Calculated properties

At the r²SCAN+rVV10 level, a film of cubic ZnS(100) on Rh₂O₃(100) shows a work of separation (WoS) of 1.99 J m-2, a shortest interfacial contact distance of 2.01 Å and a dipole potential step across the interface of -0.233 eV.
According to r²SCAN+rVV10, a film of Na(100) on LaTe(100) has a work of separation (WoS) of 0.391 J m-2, a shortest interfacial contact distance of 2.98 Å and a work function difference (film minus the substrate) of -0.168 eV.
At the r²SCAN+rVV10 level, a film of TiPtGe(110) on BaZrO₃(110) shows a work of separation (WoS) of 2.52 J m-2, a shortest interfacial contact distance of 1.81 Å and a dipole potential step across the interface of 1.09 eV.
According to r²SCAN+rVV10, a film of Pt(111) on ZnTiO₃(101̄4) (remark: this method failed a lab check: work of separation) has a work of separation (WoS) of 1.28 J m-2.
At the r²SCAN+rVV10 level, P63/mmc Ti2GaN(0001) on Fm-3m TiN(100) shows a work of separation (WoS) of 3.14 J m-2, a shortest interfacial contact distance of 2.12 Å and a work function difference (film minus the substrate) of 2.01 eV.
According to r²SCAN+rVV10, a film of BaNbO₃(100) on VN(100) has a work of separation (WoS) of 2.88 J m-2, a shortest interfacial contact distance of 2.09 Å and a work function difference (film minus the substrate) of -1.29 eV.
At the r²SCAN+rVV10 level, a film of BaSnO₃(100) on Si(110), fit 2 shows a work of separation (WoS) of 2.68 J m-2, a shortest interfacial contact distance of 1.66 Å and a dipole potential step across the interface of -1.01 eV.
According to r²SCAN+rVV10, Cmc21 BaZnF4(010) on Pm-3m BaSnO3(100), fit 3 has a work of separation (WoS) of 1.17 J m-2, a shortest interfacial contact distance of 2.09 Å and a dipole potential step across the interface of 0.755 eV.
According to r²SCAN+rVV10, the Rh(001)/Ti-terminated orthorhombic perovskite-structured CaTiO₃(010) interface (remark: this method failed a lab check: a work of adhesion's change between two substrates) has an interfacial cleavage energy of 1.81 J m-2, a metal–substrate work of adhesion W_a (not exceeding 2σ_metal) of 1.81 J m-2 and a wetting angle of 114 deg.
At the r²SCAN+rVV10 level, a film of KAgO(101) on hexagonal MoS₂(0001) shows a work of separation (WoS) of 0.259 J m-2, a shortest interfacial contact distance of 3.00 Å and a dipole potential step across the interface of -1.63 eV.
At the r²SCAN+rVV10 level, a film of Ti₃Se₄(101̄0) on As₂Te₃(001) (remark: this method failed a lab check: work of separation) shows a work of separation (WoS) of 0.990 J m-2.
According to r²SCAN+rVV10, Pm-3m PrMg(110) on Pm-3m SrTiO3(110), fit 3 (remark: this method failed a lab check: work of separation) has a work of separation (WoS) of 2.12 J m-2.
According to r²SCAN+rVV10, Pm-3m ScPt3(100) on Im-3m W(100), fit 2 has a work of separation (WoS) of 5.04 J m-2, a shortest interfacial contact distance of 2.49 Å and a work function difference (film minus the substrate) of 0.792 eV.
At the r²SCAN+rVV10 level, a film of LaYO₃(100) on cubic GeTe(110) shows a work of separation (WoS) of 1.04 J m-2, a shortest interfacial contact distance of 1.92 Å and a dipole potential step across the interface of -1.77 eV.
At the r²SCAN+rVV10 level, a film of YPtSb(110) on CuAlSe₂(110) shows a work of separation (WoS) of 1.01 J m-2, a shortest interfacial contact distance of 2.39 Å and a dipole potential step across the interface of -0.889 eV.
At the r²SCAN+rVV10 level, a film of Ru₂B₃(101̄0) on Au(110), fit 3 shows a work of separation (WoS) of 2.70 J m-2, a shortest interfacial contact distance of 2.15 Å and a work function difference (film minus the substrate) of -0.00483 eV.
According to r²SCAN+rVV10, a film of Ag(111) on Si₂N₂O(100), fit 3 (remark: this method failed a lab check: work of separation) has a work of separation (WoS) of 1.40 J m-2.
According to r²SCAN+rVV10, C2/c Y2GeO5(10-1) on P63/mmc SrIn2P2(0001) has a work of separation (WoS) of 0.894 J m-2, a shortest interfacial contact distance of 2.19 Å and a dipole potential step across the interface of -0.188 eV.
According to r²SCAN+rVV10, a film of CoAsS(010) on Ge(100) has a work of separation (WoS) of 1.40 J m-2, a shortest interfacial contact distance of 2.38 Å and a dipole potential step across the interface of 0.763 eV.
According to r²SCAN+rVV10, a film of K₂Te(111) on MoSe₂(0001) has a work of separation (WoS) of 0.269 J m-2, a shortest interfacial contact distance of 3.45 Å and a dipole potential step across the interface of -1.01 eV.
According to r²SCAN+rVV10, a film of Ta₃S₂(010) on SrTa₂O₆(100) (remark: this method failed a lab check: work of separation) has a work of separation (WoS) of 1.03 J m-2.
According to r²SCAN+rVV10, a film of VTc(111) on GaSe(0001) [P6₃/mmc] (remark: this method failed a lab check: work of separation) has a work of separation (WoS) of 1.19 J m-2.
According to r²SCAN+rVV10, a film of FeCo(110) on ZrIr₃(110) has a work of separation (WoS) of 5.19 J m-2, a shortest interfacial contact distance of 2.45 Å and a work function difference (film minus the substrate) of 0.313 eV.
At the r²SCAN+rVV10 level, a film of PdCoO₂(011̄2) on cubic GaN(110) (remark: this method failed a lab check: work of separation) shows a work of separation (WoS) of 1.69 J m-2.